Task: estimate the r2SCAN result for Ti4GeSiC2 (space group P-6m2).
Answer: volume-normalised absorption cross-section of a small spherical particle in water over 400–700 nm 12 μm²/μm³ and volume-normalised absorption cross-section of a small spherical particle in water over 700–1350 nm 6.4 μm²/μm³

Task: estimate the r2SCAN result for SrPdZnSi2 (space group I-4m2).
Answer: volume-normalised absorption cross-section of a small spherical particle in water over 400–700 nm 15 μm²/μm³ and volume-normalised absorption cross-section of a small spherical particle in water over 700–1350 nm 11 μm²/μm³